When tetragonal CaMg3Rh4N4 (space group I4/mmm, tetragonal) is calculated with SevenNet-l3i5 (machine-learned potential), the shear modulus (Hill average) is 49.06 GPa, the Young's modulus (Hill average) is 130.5 GPa, the highest zone-centre vibration of the computed cell is 568.4 cm⁻¹, the energy of mixing from CaRhN and MgRhN in the P4/mmm structure is 45.44 meV/atom, the Poisson's ratio (Hill average) is 0.330 and the longitudinal speed of sound in a polycrystal is 5.664 km/s. We ran DFT (PBEsol) on rhombohedral La3AsO6 (space group R-3, rhombohedral) and found that its formation energy is -2.81 eV per atom. When LiFe2IO6 (space group R3) is calculated with HSE06 hybrid DFT, the magnetic moment is 0.00 μB per atom. We ran DD-r2SCANH on Cs2HgSiSe4 (space group I-4) (on the lattice of Cs2HgGeSe4) and found that its calculated band gap is 2.80 eV. When cubic HfPt3 (space group Pm-3m, cubic) (at the lattice parameters of VPt3) is calculated with BEEF-vdW (remark: without LO-TO splitting), the highest zone-center phonon is 194 cm⁻¹. We ran PBEsol+SOC on antiperovskite Sc3SnC (remark: doubtful: it includes the strain energy of another functional's geometry) and found that its formation energy is -0.86 eV per atom. When monoclinic ordered ZnSe0.5S0.25Te0.25 (space group Cm, monoclinic) is calculated with DFT (PBEsol), the electron effective mass is 0.11 electron masses. We ran MACE-MPA-0 (machine-learned potential) on ScZr3Sn2 (space group P-4m2) and found that its volume is 23.0 Å³ per atom. When rhombohedral ordered Ta0.5Nb0.5C (space group R3m, rhombohedral) is calculated with DFT (PBEsol), the lowest optical phonon at the zone centre (negative if imaginary) is 166.3 cm⁻¹. We ran DFT (PBEsol) on SrCaAsI (space group R3m) and found that its electron effective mass is 0.40 electron masses. When rhombohedral MgBe2Zn2S5 (space group R3m, rhombohedral) is calculated with r2SCAN meta-GGA, the formation energy is -1.16 eV per atom. We ran DFT (PBEsol) on tetragonal HfTiN2O (space group I4mm, tetragonal) and found that its bulk modulus is 169 GPa. We ran DFT-LDA on tetragonal Ni2AuIn (space group P4/mmm, tetragonal) (remark: doubtful) and found that its mean Fermi velocity is 3.955 10⁵ m/s. When tetragonal MgCaGe2P4 (space group I-4, tetragonal) is calculated with r2SCAN+SOC, the hole mass (harmonic mean over directions) is 0.400 m_e. When Cs2ZrBrCl5 (space group Cm) is calculated with WC, the calculated band gap is 3.24 eV. When cubic TaCo (space group Pm-3m, cubic) is calculated with TPSS (remark: not the ground state), the magnetic moment is 0.89 μB per atom. We ran PET-MAD-S 1.6 (machine-learned potential) on orthorhombic Pb3CaTe4 (space group Cmmm, orthorhombic) (remark: without LO-TO splitting) and found that its highest zone-center phonon is 155 cm⁻¹. We ran OFR2 on orthorhombic ordered BaS0.2Se0.8 (space group Immm, orthorhombic) (remark: doubtful) and found that its electron effective mass is 0.42 electron masses. When tetragonal Mg4Rh4PbSi3 (space group I4mm, tetragonal) is calculated with r2SCAN+SOC, the calculated band gap is 0.00 eV. We ran r2SCAN meta-GGA on orthorhombic ordered Ga0.5Al0.5As0.5Sb0.5 (space group Pmc2_1, orthorhombic) (ε_biax = -0.5% in the (100) plane) (remark: without LO-TO splitting) and found that its highest zone-center phonon is 357 cm⁻¹. When La3Zn2Ga (space group P4/mmm) is calculated with r2SCAN+D3(BJ)-ATM, the volume is 26.2 Å³ per atom. We ran DFT (PBEsol) on orthorhombic RbMg3ZnPAs2 (space group Pmm2, orthorhombic) (remark: doubtful) and found that its mean electronic relative permittivity is 8.354 and its long-wavelength refractive index (mean over directions) is 2.890. We ran DFT (PBEsol) on hexagonal NbB2 (ε_biax = -1.6% in the (10-10) plane) and found that its density of states within about 0.2 eV of the Fermi level is 0.314 states/eV per atom, its mean Fermi velocity is 8.614 10⁵ m/s, its energy relative to the unstrained cell is 10.69 meV/atom and its mean in-plane stress, positive in tension is -11.34 GPa. When monoclinic CuAgB2S2Se2 (space group C2, monoclinic) is calculated with DFT-LDA, the volume is 15.8 Å³ per atom. When alpha-As2Te3 (space group C2/m) (-4.5% uniaxial strain along [001], other dimensions held) is calculated with r2SCAN+D3(BJ)+SOC, the energy relative to the unstrained cell is 9.020 meV/atom and the uniaxial stress, positive in tension is -2.311 GPa. When Na3VO8 (space group I-42m) is calculated with r2SCAN meta-GGA, the electron effective mass is 3.01 electron masses. We ran HISS on orthorhombic Y4OS3 (space group Cmmm, orthorhombic) and found that its calculated band gap is 0.00 eV. We ran r2SCAN meta-GGA on tetragonal Cu2HgSnS4 (space group I-42m, tetragonal) (ε_biax = +1.5% in the (001) plane) (remark: without LO-TO splitting) and found that its highest zone-center phonon is 339 cm⁻¹. We ran r2SCAN meta-GGA on ZrTiZnIn (space group P4mm) and found that its density of states within about 0.2 eV of the Fermi level is 0.925 states/eV per atom, its mean Fermi velocity is 2.521 10⁵ m/s, its Drude plasma energy (mean over directions) is 3.454 eV, its Drude plasma energy (in the basal plane) is 3.925 eV, its Drude plasma energy (along c) is 2.231 eV and its resistivity times mean free path, ρλ (mean over directions) is 13.69 10⁻¹⁶ Ω m². When InGa3PAs3 (space group P3m1) is calculated with revPBE0, the calculated band gap is 1.50 eV. When cubic RbGaH4 (space group F-43m, cubic) (at the lattice parameters of CsGaH4) is calculated with DFT (PBEsol), the lowest optical phonon at the zone centre (negative if imaginary) is -56.91 cm⁻¹, the mean electronic relative permittivity is 2.612, the long-wavelength refractive index (mean over directions) is 1.616 and the birefringence (extraordinary less ordinary index) is 0.000. When Sn4CdPbS2Te4 (space group Cm) is calculated with r2SCAN0, the calculated band gap is 1.00 eV.